Calculated properties

| crystal | symmetry | system | theory | surface energy γ [J/m^2] | experiment |
|---|---|---|---|---|---|
| Ti2Ag | I4/mmm | (110) surface, 10.4 Å film | EAM (force field) | 1.3 | - |
| 4H-Ag | P6_3/mmc | (0001) facet, t_film = 7.2 Å | SevenNet-0 (machine-learned potential) | 0.7 | Ag (Fm-3m): mean surface energy 1.14 J/m² (crystal-vapor) |